Calculated properties

r²SCAN+rVV10 predicts that K2USb2S6 in C2/m has an electron effective mass for density of states calculations of 9.8 m₀, an effective density of states in the conduction band at room temperature of 7.7e+20 per cm³, an energy of the next same-spin conduction band above the lowest conduction band of 0.00 eV, a hole effective mass of 13 m₀, a valence-band density-of-states effective mass of 8.0 m₀ and a 300 K effective density of valence-band states NV of 5.7e+20 per cm³.